Relaxed structures from a DFT study of an O vacancy near the interface of amorphous Al2O3 on bixbyite In2O3(001)

They can include metastable forms and reference structures, such as a clean host or a free molecule. Learned potentials proposed many of the starting structures, and made any amorphous part.

A periodic cell (Al44In48O137), relaxed in r2SCAN:
229
Lattice="10.1571 0 0 0 10.1571 0 0 0 26.5713" pbc="T T T"
O 6.461 4.011 0.143
O 1.988 4.51 0.273
O 3.894 9.496 0.355
In 2.702 7.787 0.942
In 7.886 2.704 1.115
In 0.103 4.962 1.091
In 7.616 7.767 1.127
In 0.23 9.85 1.055
In 5.31 0.592 1.247
In 2.718 2.783 1.244
In 5.375 5.446 1.271
O 9.332 1.253 2.094
O 1.216 6.446 2.134
O 6.323 9.107 2.128
O 4.206 4.05 2.234
O 4.023 6.807 2.333
O 1.731 9.183 2.405
O 8.744 4.145 2.48
O 6.815 6.358 2.526
O 9.087 8.671 2.459
O 3.674 1.346 2.55
O 6.515 1.752 2.633
O 1.374 3.645 2.678
In 7.838 0.129 3.319
In 2.666 5.258 3.314
In 0.487 7.771 3.643
In 9.98 2.684 3.684
In 5.528 7.779 3.666
In 4.923 2.688 3.767
In 2.666 0.164 3.993
In 7.797 5.237 4.063
O 1.35 1.713 4.833
O 6.445 3.695 4.827
O 9.11 6.824 4.801
O 4.005 8.734 4.757
O 8.744 1.28 4.868
O 3.657 4.149 4.909
O 1.732 6.367 4.878
O 6.795 9.204 4.853
O 6.318 6.451 5.235
O 1.248 9.12 5.205
O 4.096 1.346 5.28
O 9.209 4.042 5.26
In 0.151 0.504 6.224
In 2.682 2.716 6.228
In 7.774 2.706 6.23
In 5.217 4.914 6.242
In 0.156 5.6 6.223
In 2.668 7.788 6.216
In 7.753 7.791 6.211
In 5.225 9.975 6.208
O 6.333 1.373 7.177
O 1.261 4.059 7.206
O 4.092 6.451 7.198
O 9.18 9.129 7.181
O 3.632 9.219 7.544
O 1.709 1.292 7.584
O 9.109 1.736 7.641
O 6.792 4.134 7.556
O 8.724 6.369 7.552
O 1.33 6.831 7.65
O 6.403 8.759 7.624
O 4.017 3.676 7.674
In 7.747 0.175 8.404
In 2.672 5.253 8.438
In 0.488 2.712 8.764
In 5.561 2.712 8.774
In 4.85 7.807 8.754
In 9.937 7.792 8.767
In 2.661 0.173 9.109
In 7.755 5.26 9.091
O 6.401 6.84 9.835
O 6.779 1.29 9.937
O 3.998 1.742 9.923
O 9.1 3.672 9.865
O 1.311 8.769 9.897
O 8.708 9.223 9.943
O 1.697 4.136 9.987
O 3.616 6.396 9.964
O 6.352 4.077 10.3
O 9.173 6.445 10.331
O 4.069 9.16 10.321
O 1.227 1.368 10.361
In 5.178 0.543 11.321
In 2.657 2.685 11.343
In 7.771 2.722 11.276
In 0.114 4.886 11.305
In 5.233 5.619 11.275
In 2.657 7.832 11.306
In 7.708 7.806 11.285
In 0.097 10.001 11.323
O 4.117 4.045 12.16
O 6.263 9.147 12.238
O 1.203 6.44 12.33
O 9.153 1.375 12.394
O 6.403 1.833 12.616
O 8.726 4.131 12.641
O 6.779 6.378 12.606
O 4.006 6.884 12.678
O 9.069 8.771 12.662
O 1.648 9.188 12.685
O 3.6 1.311 12.833
O 1.336 3.651 12.758
In 2.712 5.279 13.357
In 7.64 0.144 13.454
In 4.907 2.748 13.838
In 0.359 7.724 13.82
In 9.965 2.733 13.925
In 5.49 7.759 13.929
In 7.829 5.324 14.161
In 2.544 0.077 14.282
O 3.815 4.261 14.804
O 8.871 6.991 14.919
O 6.95 8.968 14.899
O 4.135 9.048 14.997
O 5.805 1.245 15.138
O 1.027 1.401 15.091
O 6.672 3.598 15.104
O 8.654 1.124 15.238
O 2.069 6.282 15.199
O 9.301 4.177 15.324
O 6.052 6.164 15.25
O 1.098 8.884 15.48
Al 7.223 2.024 15.786
Al 7.931 8.079 16.002
Al 4.785 0.159 16.053
Al 10.109 0.159 16.12
O 3.345 1.19 16.208
Al 3.013 4.918 16.232
Al 5.959 4.768 16.269
O 1.566 3.869 16.425
Al 1.653 7.356 16.614
Al 1.907 2.07 16.722
Al 0.009 4.782 16.711
O 9.131 9.024 16.956
O 4.576 4.111 17.177
O 0.145 6.499 17.217
O 7.376 4.96 17.411
O 6.931 7.661 17.392
O 0.675 1.005 17.549
O 7.244 2.126 17.543
O 2.887 6.172 17.532
O 5.623 10.001 17.532
O 1.538 8.428 18.113
O 9.669 3.856 18.235
Al 7.908 3.54 18.395
Al 9.887 8.078 18.378
O 2.424 2.755 18.456
Al 7.42 6.393 18.458
Al 4.14 3.189 18.621
Al 5.684 8.413 18.602
Al 6.534 0.858 18.704
Al 2.89 5.816 19.238
Al 2.984 8.676 19.209
Al 0.847 0.566 19.286
Al 0.965 3.487 19.26
O 5.036 1.839 19.414
O 8.827 6.936 19.438
O 6.037 6.664 19.473
O 6.801 9.453 19.591
O 9.757 9.462 19.632
O 6.858 3.961 19.723
O 2.548 0.197 19.782
O 4.055 4.539 19.778
O 7.771 1.484 20.012
O 1.476 5.008 19.956
O 0.343 2.085 20.145
O 2.568 7.231 20.288
Al 8.235 9.813 20.645
Al 5.967 5.39 20.723
Al 3.998 0.965 20.8
Al 6.525 2.56 20.917
Al 8.597 6.794 21.258
Al 9.27 2.217 21.497
O 3.197 2.458 21.591
Al 3.862 4.249 21.614
O 4.522 6.081 21.64
Al 1.685 6.196 21.611
O 5.615 1.184 21.736
O 5.56 3.868 21.829
O 7.4 5.651 21.762
O 7.885 8.362 21.794
O 3.818 9.476 21.824
O 9.18 0.503 22.004
O 10.096 6.174 21.997
O 7.807 2.918 22.101
Al 4.042 7.673 22.211
O 0.146 3.371 22.421
O 2.379 4.686 22.465
Al 1.813 2.833 22.743
O 2.407 7.373 22.836
O 1.514 0.962 22.937
Al 7.025 4.195 23.11
Al 2.974 10.154 23.207
Al 0.022 0.081 23.39
Al 10.027 4.94 23.362
Al 6.967 8.305 23.363
Al 5.775 1.176 23.481
O 5.248 7.777 23.569
O 0.141 8.584 23.956
O 6.946 10.025 23.995
O 4.147 0.933 24.132
O 6.233 2.708 24.189
O 8.516 4.665 24.171
O 6.195 5.365 24.186
O 7.992 7.383 24.439
O 1.641 3.215 24.529
O 0.905 5.888 24.539
Al 1.79 7.714 24.528
O 2.531 9.357 24.665
O 9.521 1.075 24.77
Al 4.884 6.367 24.856
O 4.107 4.569 25.159
Al 2.341 4.904 25.182
Al 7.556 5.801 25.25
Al 7.963 0.371 25.379
Al 9.488 7.787 25.394
Al 0.493 2.288 25.544
Al 5.281 3.286 25.549
O 3.17 6.804 25.452
Al 3.261 0.49 25.745
O 6.055 6.726 26.29
O 0.912 8.082 26.325
O 8.649 9.161 26.306
O 4.243 2.032 26.433
O 1.622 1.207 26.501
O 6.983 1.166 26.54
O 8.831 6.347 26.545
O 9.616 3.237 26.56

A periodic cell (Al44In48O137, charge +2), relaxed in r2SCAN:
229
Lattice="10.1571 0 0 0 10.1571 0 0 0 26.5713" pbc="T T T"
O 8.829 6.387 0.021
O 6.534 4.106 0.084
O 1.994 4.537 0.337
O 3.907 9.516 0.343
In 2.706 7.823 0.991
In 7.901 2.737 1.118
In 0.107 4.99 1.148
In 0.235 9.883 1.092
In 7.633 7.792 1.185
In 5.32 0.607 1.251
In 2.733 2.799 1.285
In 5.383 5.461 1.297
O 9.326 1.284 2.084
O 1.232 6.481 2.148
O 6.325 9.129 2.141
O 4.237 4.051 2.242
O 4.03 6.815 2.348
O 1.74 9.205 2.414
O 8.749 4.156 2.494
O 6.824 6.366 2.545
O 9.103 8.701 2.485
O 3.689 1.347 2.554
O 6.529 1.775 2.612
O 1.382 3.663 2.709
In 7.833 0.147 3.334
In 2.684 5.266 3.333
In 9.99 2.684 3.7
In 0.49 7.776 3.668
In 5.537 7.777 3.686
In 4.937 2.682 3.78
In 2.686 0.16 4.006
In 7.797 5.226 4.082
O 1.359 1.695 4.83
O 6.458 3.676 4.836
O 9.117 6.807 4.801
O 4.009 8.721 4.764
O 8.757 1.271 4.868
O 3.667 4.136 4.912
O 1.736 6.354 4.888
O 6.804 9.194 4.857
O 6.319 6.434 5.245
O 1.266 9.105 5.212
O 4.112 1.331 5.282
O 9.212 4.024 5.27
In 0.16 0.477 6.218
In 2.69 2.694 6.221
In 7.784 2.681 6.235
In 5.226 4.889 6.247
In 0.166 5.572 6.221
In 2.676 7.764 6.222
In 7.761 7.765 6.207
In 5.232 9.951 6.211
O 6.344 1.34 7.175
O 1.267 4.025 7.206
O 4.095 6.418 7.201
O 9.194 9.093 7.17
O 8.727 6.33 7.546
O 3.648 9.184 7.545
O 1.725 1.258 7.576
O 9.117 1.693 7.636
O 6.791 4.096 7.559
O 6.413 8.724 7.621
O 4.021 3.638 7.676
O 1.342 6.791 7.654
In 7.759 0.129 8.383
In 2.678 5.209 8.424
In 0.503 2.665 8.745
In 9.935 7.743 8.746
In 4.869 7.76 8.737
In 5.561 2.663 8.757
In 2.672 0.132 9.092
In 7.766 5.205 9.077
O 9.111 3.619 9.834
O 6.405 6.773 9.824
O 6.78 1.223 9.923
O 4.013 1.692 9.938
O 1.316 8.721 9.871
O 8.7 9.158 9.928
O 1.721 4.077 9.991
O 3.635 6.327 9.963
O 6.354 4.006 10.303
O 9.18 6.39 10.329
O 4.076 9.104 10.309
O 1.241 1.317 10.355
In 7.78 2.639 11.229
In 5.232 5.548 11.247
In 5.204 0.471 11.289
In 2.663 2.622 11.334
In 0.139 4.827 11.262
In 7.707 7.726 11.262
In 2.663 7.766 11.254
In 0.099 9.931 11.265
O 4.122 3.978 12.203
O 6.256 9.061 12.225
O 9.163 1.284 12.33
O 1.242 6.362 12.284
O 6.428 1.733 12.619
O 8.777 4.027 12.571
O 6.747 6.288 12.597
O 9.069 8.708 12.633
O 3.997 6.852 12.676
O 1.657 9.114 12.653
O 1.395 3.587 12.801
O 3.601 1.246 12.865
In 7.655 0.043 13.421
In 2.746 5.235 13.353
In 0.381 7.656 13.731
In 9.993 2.588 13.824
In 4.913 2.678 13.797
In 5.462 7.726 13.89
In 7.839 5.176 14.05
In 2.574 10.105 14.246
O 8.918 6.818 14.738
O 6.599 3.57 14.931
O 4.089 4.485 14.87
O 6.908 8.899 14.893
O 8.658 1.065 15.141
O 1.076 1.276 15.067
O 4.125 9.004 15.103
O 5.755 1.195 15.21
O 2.035 6.169 15.175
O 9.217 3.91 15.268
O 6.266 6.302 15.358
O 1.124 8.775 15.454
Al 7.237 2.028 15.655
Al 7.828 7.753 15.783
Al 10.066 0.052 16.059
Al 5.777 4.722 16.082
Al 4.766 0.112 16.173
Al 2.993 4.912 16.237
O 1.582 3.781 16.401
O 3.37 1.17 16.469
Al 10.089 4.577 16.591
Al 1.571 7.269 16.552
Al 1.832 1.971 16.66
O 9.053 8.899 16.723
O 0.037 6.286 17.023
O 4.437 4.065 17.191
O 7.188 4.766 17.274
O 7.144 2.068 17.389
O 0.565 0.957 17.51
O 2.833 6.227 17.519
O 7.42 7.432 17.506
O 5.595 9.788 17.729
Al 9.538 7.676 17.988
O 1.143 8.2 18.09
O 9.54 3.832 18.168
Al 7.763 3.427 18.424
O 2.146 2.643 18.587
Al 3.907 3.138 18.58
Al 7.298 5.998 18.573
Al 6.437 8.459 18.58
Al 6.505 0.99 18.678
Al 0.99 1.021 19.245
Al 2.753 5.929 19.235
Al 0.764 3.667 19.27
O 4.898 1.84 19.352
O 8.807 6.864 19.49
O 6.006 6.975 19.472
O 7.316 9.696 19.516
Al 1.66 8.779 19.647
O 2.516 0.195 19.747
O 7.547 2.087 19.725
O 3.841 4.547 19.692
O 6.986 4.581 19.663
O 1.331 5.137 19.954
O 0.063 9.604 19.97
O 0.193 2.289 20.221
O 2.364 7.331 20.331
Al 3.966 0.979 20.785
Al 5.947 5.646 20.803
Al 8.603 9.689 20.777
Al 6.47 2.678 20.989
Al 8.63 6.756 21.297
Al 3.8 4.26 21.486
O 4.403 6.223 21.492
O 3.182 2.468 21.58
O 5.637 1.242 21.699
Al 9.293 2.381 21.666
O 5.518 4.011 21.702
Al 1.658 6.214 21.715
O 8.014 8.372 21.824
O 3.79 9.537 21.819
O 7.301 5.847 21.919
O 9.101 0.658 22.069
O 7.79 3.105 22.067
O 10.078 6.159 22.092
Al 4.012 7.755 22.27
O 2.401 4.703 22.438
O 0.162 3.435 22.606
Al 1.852 2.89 22.819
O 1.49 1.015 22.918
O 2.385 7.421 22.883
Al 2.958 0.07 23.22
Al 7.001 4.303 23.174
Al 0.015 0.15 23.449
Al 6.999 8.303 23.392
Al 5.78 1.199 23.479
Al 9.996 4.993 23.509
O 5.257 7.82 23.556
O 0.108 8.639 23.967
O 6.968 10.055 23.98
O 4.155 0.975 24.121
O 6.183 2.786 24.115
O 8.464 4.701 24.243
O 6.15 5.435 24.219
O 7.984 7.389 24.489
O 1.732 3.229 24.595
O 0.934 5.906 24.591
Al 1.777 7.778 24.596
O 2.51 9.427 24.665
O 9.525 1.14 24.802
Al 4.869 6.424 24.932
O 4.125 4.628 25.256
Al 2.367 4.944 25.271
Al 7.964 0.408 25.4
Al 7.5 5.809 25.364
Al 9.462 7.831 25.44
O 3.166 6.863 25.481
Al 0.529 2.331 25.596
Al 5.3 3.32 25.565
Al 3.269 0.535 25.769
O 6.044 6.778 26.331
O 0.91 8.119 26.322
O 8.64 9.211 26.336
O 4.256 2.066 26.434
O 1.635 1.231 26.533
O 6.949 1.255 26.487
O 9.63 3.296 26.564

A periodic cell (Al44In48O137), relaxed in r2SCAN:
229
Lattice="10.1571 0 0 0 10.1571 0 0 0 26.5713" pbc="T T T"
O 6.438 3.978 0.146
O 1.973 4.514 0.259
O 3.866 9.457 0.343
In 2.663 7.755 0.916
In 0.206 9.82 1.048
In 7.864 2.678 1.11
In 0.08 4.944 1.067
In 7.593 7.745 1.115
In 5.278 0.562 1.242
In 2.695 2.772 1.223
In 5.339 5.431 1.237
O 9.31 1.23 2.089
O 1.183 6.425 2.129
O 6.3 9.084 2.119
O 4.183 4.034 2.221
O 3.993 6.79 2.309
O 1.709 9.16 2.403
O 3.648 1.331 2.54
O 8.725 4.128 2.47
O 6.782 6.335 2.507
O 9.06 8.649 2.454
O 6.49 1.728 2.627
O 1.355 3.624 2.663
In 7.818 0.113 3.312
In 2.642 5.242 3.3
In 0.469 7.759 3.636
In 9.961 2.67 3.672
In 5.502 7.76 3.652
In 4.903 2.678 3.754
In 2.644 0.153 3.982
In 7.779 5.226 4.047
O 1.333 1.707 4.83
O 6.426 3.685 4.82
O 9.091 6.814 4.797
O 3.989 8.723 4.75
O 6.774 9.192 4.845
O 8.726 1.27 4.863
O 3.64 4.142 4.9
O 1.717 6.357 4.873
O 6.302 6.442 5.224
O 1.231 9.113 5.204
O 4.077 1.338 5.272
O 9.195 4.035 5.252
In 0.137 0.502 6.22
In 2.668 2.712 6.221
In 7.76 2.702 6.221
In 5.202 4.908 6.232
In 0.141 5.593 6.217
In 2.655 7.783 6.21
In 7.737 7.785 6.202
In 5.211 9.97 6.198
O 6.318 1.371 7.17
O 1.251 4.059 7.21
O 4.082 6.449 7.198
O 9.165 9.128 7.177
O 3.619 9.217 7.543
O 1.697 1.293 7.585
O 9.098 1.739 7.639
O 6.783 4.136 7.553
O 8.714 6.371 7.551
O 1.319 6.83 7.648
O 6.391 8.758 7.618
O 4.004 3.675 7.67
In 7.734 0.175 8.395
In 2.664 5.256 8.436
In 0.478 2.716 8.764
In 5.554 2.717 8.767
In 4.838 7.811 8.751
In 9.931 7.798 8.762
In 2.655 0.18 9.108
In 7.747 5.266 9.09
O 6.395 6.85 9.836
O 6.776 1.299 9.927
O 3.991 1.757 9.927
O 9.101 3.689 9.868
O 1.303 8.774 9.9
O 8.702 9.232 9.942
O 1.692 4.148 9.996
O 3.607 6.402 9.97
O 6.342 4.087 10.302
O 9.175 6.455 10.335
O 4.06 9.169 10.324
O 1.223 1.38 10.366
In 5.176 0.555 11.313
In 2.652 2.703 11.35
In 7.777 2.735 11.266
In 0.124 4.908 11.316
In 5.229 5.634 11.277
In 2.647 7.84 11.313
In 7.707 7.816 11.283
In 0.09 10.011 11.32
O 4.107 4.072 12.184
O 6.262 9.163 12.233
O 9.156 1.392 12.393
O 1.203 6.455 12.377
O 6.402 1.851 12.592
O 8.741 4.143 12.644
O 6.781 6.387 12.605
O 4.002 6.902 12.686
O 9.063 8.785 12.668
O 1.64 9.207 12.687
O 3.598 1.342 12.841
O 1.36 3.678 12.79
In 7.638 0.166 13.447
In 2.724 5.306 13.415
In 4.92 2.793 13.811
In 0.354 7.759 13.847
In 9.971 2.752 13.929
In 5.488 7.782 13.918
In 7.859 5.346 14.162
In 2.521 0.108 14.277
O 3.962 4.387 14.856
O 8.874 7.01 14.941
O 6.934 8.998 14.894
O 4.137 9.1 14.977
O 5.818 1.309 15.1
O 1.014 1.421 15.099
O 6.709 3.629 15.077
O 8.65 1.128 15.235
O 9.337 4.203 15.34
O 6.12 6.228 15.266
O 2.111 6.293 15.269
O 1.108 8.905 15.501
Al 7.243 2.058 15.783
Al 4.777 0.242 15.99
Al 7.875 8.07 15.997
Al 10.091 0.154 16.125
O 3.34 1.248 16.198
Al 5.915 4.773 16.204
Al 3.074 4.958 16.302
O 1.623 3.903 16.421
Al 1.886 2.093 16.739
Al 0.066 4.81 16.718
Al 1.721 7.362 16.681
O 9.09 9.007 16.948
O 4.599 4.093 17.209
O 0.2 6.516 17.248
O 7.324 4.994 17.399
O 6.817 7.71 17.394
O 5.666 10.147 17.447
O 0.65 1.006 17.544
O 7.298 2.175 17.541
O 3.093 6.256 17.58
O 1.515 8.447 18.14
O 9.709 3.916 18.241
Al 7.947 3.612 18.368
Al 7.237 6.41 18.445
Al 9.851 8.059 18.359
Al 5.606 8.626 18.427
O 2.398 2.745 18.462
Al 4.111 3.141 18.616
Al 6.567 0.92 18.695
Al 3.797 6.123 19.237
Al 2.954 8.752 19.17
Al 0.808 0.601 19.287
Al 1.012 3.581 19.317
O 5.702 6.441 19.336
O 5.04 1.814 19.415
O 8.665 6.946 19.398
O 6.749 9.456 19.541
O 9.729 9.453 19.617
O 6.917 3.923 19.744
O 2.522 0.233 19.771
O 4.133 4.433 19.803
O 7.763 1.437 20.026
O 0.326 2.126 20.136
O 1.557 5.026 20.069
O 2.88 7.312 20.277
Al 8.203 9.805 20.628
Al 5.98 5.245 20.749
Al 3.997 0.954 20.808
Al 6.545 2.511 20.934
Al 8.586 6.791 21.238
Al 9.297 2.211 21.515
Al 1.699 6.076 21.511
O 3.188 2.42 21.605
Al 3.842 4.186 21.615
O 4.517 6 21.597
O 5.62 1.148 21.742
O 7.378 5.663 21.724
O 7.847 8.358 21.761
O 3.798 9.483 21.796
O 5.565 3.799 21.858
O 9.181 0.486 21.988
O 10.085 6.162 21.959
O 7.82 2.889 22.116
Al 3.966 7.635 22.075
O 0.153 3.363 22.452
O 2.419 4.636 22.565
O 2.354 7.32 22.746
Al 1.817 2.815 22.783
O 1.496 0.941 22.945
Al 7.006 4.118 23.152
Al 2.958 10.127 23.191
Al 9.995 4.949 23.337
Al 6.916 8.272 23.327
Al 0.004 0.053 23.382
Al 5.749 1.136 23.489
O 5.197 7.733 23.476
O 0.12 8.552 23.936
O 6.912 9.984 23.993
O 4.12 0.905 24.132
O 6.222 2.663 24.206
O 8.491 4.65 24.161
O 6.172 5.338 24.155
O 7.964 7.367 24.406
O 0.867 5.87 24.527
Al 1.765 7.662 24.453
O 1.644 3.161 24.565
O 2.515 9.304 24.632
O 9.491 1.041 24.763
Al 4.85 6.341 24.802
Al 2.329 4.874 25.148
O 4.102 4.535 25.182
Al 7.523 5.799 25.225
Al 7.933 0.335 25.372
O 3.138 6.763 25.383
Al 9.468 7.76 25.376
Al 0.466 2.247 25.543
Al 5.258 3.243 25.565
Al 3.225 0.443 25.733
O 6.026 6.706 26.25
O 0.885 8.063 26.317
O 8.623 9.127 26.295
O 4.214 1.99 26.431
O 6.958 1.133 26.538
O 1.593 1.16 26.497
O 8.799 6.327 26.524
O 9.595 3.206 26.556

A periodic cell (Al44In48O137, charge +1, net moment 1 μB), relaxed in r2SCAN:
229
Lattice="10.1571 0 0 0 10.1571 0 0 0 26.5713" pbc="T T T"
O 6.492 4.042 0.124
O 1.998 4.517 0.288
O 3.905 9.498 0.345
In 2.707 7.799 0.961
In 7.898 2.717 1.119
In 0.113 4.969 1.108
In 7.634 7.775 1.147
In 0.24 9.864 1.071
In 5.319 0.593 1.248
In 2.73 2.787 1.257
In 5.39 5.45 1.283
O 9.337 1.266 2.09
O 1.228 6.458 2.136
O 6.333 9.113 2.129
O 4.223 4.049 2.233
O 4.034 6.809 2.334
O 1.742 9.19 2.407
O 3.685 1.345 2.548
O 8.753 4.153 2.483
O 6.828 6.363 2.532
O 9.101 8.682 2.466
O 6.525 1.759 2.625
O 1.383 3.652 2.683
In 7.843 0.138 3.325
In 2.679 5.261 3.32
In 9.991 2.687 3.691
In 0.496 7.773 3.652
In 5.539 7.78 3.673
In 4.934 2.687 3.771
In 2.679 0.165 3.998
In 7.805 5.236 4.071
O 1.36 1.71 4.832
O 6.455 3.691 4.83
O 9.119 6.822 4.802
O 4.013 8.732 4.759
O 8.755 1.28 4.869
O 3.667 4.146 4.908
O 1.74 6.364 4.88
O 6.804 9.204 4.854
O 6.325 6.448 5.238
O 1.259 9.118 5.207
O 4.108 1.344 5.28
O 9.216 4.039 5.263
In 0.16 0.498 6.223
In 2.691 2.712 6.227
In 7.782 2.701 6.233
In 5.226 4.908 6.244
In 0.165 5.595 6.223
In 2.677 7.783 6.217
In 7.761 7.786 6.211
In 5.234 9.97 6.21
O 6.341 1.366 7.182
O 1.268 4.052 7.207
O 4.099 6.443 7.199
O 9.19 9.122 7.181
O 3.642 9.211 7.545
O 1.718 1.285 7.583
O 9.115 1.727 7.641
O 6.797 4.125 7.56
O 8.731 6.36 7.552
O 6.412 8.752 7.625
O 4.023 3.667 7.676
O 1.34 6.823 7.651
In 7.754 0.166 8.4
In 2.679 5.243 8.433
In 4.86 7.795 8.747
In 0.495 2.703 8.758
In 5.565 2.7 8.771
In 9.943 7.781 8.761
In 2.669 0.163 9.103
In 7.763 5.245 9.087
O 6.406 6.822 9.834
O 6.783 1.273 9.943
O 4.007 1.729 9.931
O 9.106 3.656 9.865
O 1.317 8.759 9.893
O 8.71 9.21 9.942
O 1.706 4.125 9.988
O 3.627 6.378 9.964
O 6.357 4.059 10.305
O 9.179 6.433 10.332
O 4.077 9.146 10.319
O 1.234 1.357 10.36
In 5.187 0.523 11.315
In 2.661 2.672 11.336
In 7.771 2.703 11.271
In 0.121 4.87 11.291
In 5.237 5.601 11.268
In 2.668 7.816 11.289
In 7.71 7.787 11.273
In 0.1 9.989 11.303
O 4.125 4.024 12.169
O 6.261 9.123 12.242
O 1.22 6.42 12.314
O 9.159 1.356 12.388
O 6.411 1.802 12.636
O 8.732 4.112 12.633
O 6.778 6.362 12.607
O 4.008 6.871 12.68
O 9.072 8.757 12.652
O 1.653 9.172 12.678
O 3.598 1.295 12.847
O 1.348 3.638 12.763
In 2.722 5.263 13.347
In 7.652 0.114 13.436
In 4.901 2.727 13.83
In 0.377 7.711 13.778
In 9.964 2.719 13.901
In 5.491 7.747 13.92
In 7.826 5.298 14.141
In 2.538 0.06 14.271
O 3.848 4.284 14.819
O 8.91 6.953 14.882
O 6.957 8.947 14.905
O 4.111 9.015 15.016
O 1.03 1.397 15.093
O 6.647 3.565 15.076
O 8.646 1.112 15.225
O 5.766 1.211 15.189
O 2.05 6.269 15.199
O 9.281 4.14 15.319
O 6.075 6.165 15.264
O 1.085 8.874 15.472
Al 7.205 1.997 15.762
Al 7.983 8.04 15.945
Al 4.737 0.123 16.078
Al 10.096 0.167 16.1
Al 5.916 4.733 16.227
Al 2.999 4.937 16.226
O 3.319 1.163 16.274
O 1.559 3.878 16.435
Al 1.611 7.357 16.586
Al 1.881 2.072 16.722
Al 10.141 4.767 16.692
O 9.124 9.03 16.933
O 4.544 4.115 17.186
O 0.112 6.489 17.215
O 7.35 4.879 17.375
O 7.06 7.596 17.379
O 0.626 1.027 17.546
O 7.184 2.06 17.528
O 2.887 6.217 17.532
O 5.498 9.867 17.608
O 1.479 8.432 18.1
O 9.633 3.846 18.223
Al 7.879 3.465 18.383
Al 7.46 6.277 18.441
Al 9.826 8.084 18.36
O 2.376 2.758 18.474
Al 4.093 3.185 18.612
Al 5.919 8.348 18.551
Al 6.463 0.846 18.719
Al 2.849 5.802 19.224
Al 0.773 0.627 19.281
Al 0.923 3.512 19.257
Al 2.745 8.701 19.304
O 4.973 1.814 19.387
O 6.016 6.677 19.392
O 8.811 6.925 19.445
O 6.813 9.447 19.601
O 9.729 9.479 19.627
O 6.843 3.988 19.7
O 2.479 0.222 19.794
O 4.027 4.545 19.768
O 7.712 1.499 19.981
O 1.439 5.023 19.959
O 0.294 2.125 20.161
O 2.538 7.23 20.271
Al 5.955 5.421 20.706
Al 8.235 9.85 20.669
Al 3.99 1.006 20.82
Al 6.54 2.596 20.923
Al 8.603 6.82 21.271
Al 9.305 2.263 21.57
O 3.196 2.481 21.593
Al 3.861 4.264 21.601
O 4.522 6.134 21.592
Al 1.683 6.203 21.644
O 5.617 1.218 21.729
O 7.385 5.689 21.73
O 5.559 3.904 21.812
O 7.888 8.392 21.8
O 3.812 9.487 21.786
O 9.18 0.54 22.012
O 10.094 6.192 22.013
O 7.82 2.967 22.087
Al 4.062 7.692 22.255
O 0.171 3.403 22.472
O 2.4 4.708 22.464
Al 1.837 2.853 22.778
O 2.411 7.401 22.831
O 1.519 0.974 22.92
Al 7.015 4.227 23.118
Al 2.974 0.004 23.2
Al 0.03 0.093 23.402
Al 10.019 4.971 23.395
Al 6.978 8.33 23.382
Al 5.781 1.198 23.484
O 5.255 7.813 23.586
O 0.142 8.594 23.954
O 6.962 10.055 23.991
O 4.152 0.939 24.113
O 6.225 2.743 24.169
O 8.5 4.688 24.173
O 6.192 5.412 24.166
O 7.998 7.398 24.445
O 0.927 5.892 24.54
Al 1.79 7.728 24.546
O 1.687 3.214 24.551
O 2.534 9.371 24.656
O 9.535 1.098 24.769
Al 4.889 6.382 24.887
O 4.13 4.587 25.187
Al 2.364 4.919 25.208
Al 7.544 5.817 25.272
Al 7.976 0.395 25.387
O 3.175 6.815 25.448
Al 9.486 7.808 25.409
Al 0.514 2.301 25.56
Al 5.295 3.291 25.564
Al 3.269 0.499 25.747
O 6.063 6.738 26.298
O 0.923 8.091 26.317
O 8.657 9.185 26.313
O 4.252 2.035 26.426
O 1.633 1.21 26.507
O 6.977 1.201 26.521
O 8.838 6.365 26.549
O 9.625 3.257 26.554
